First-principles data

oldhamite (calcium sulphide) by rev-vdW-DF2 → calculated bandgap energy 2.52 eV; vs experimental value: band gap = 4.43 eV (NaCl type, single crystal, 2 K, indirect, X conduction band to Γ valence band)
ordered AlP$_{0.5}$As$_{0.5}$ (space group P3m1, no. 156), -1.2% biaxial strain parallel to (11-20) by GW (G0W0@PBE) → calculated bandgap energy 2.12 eV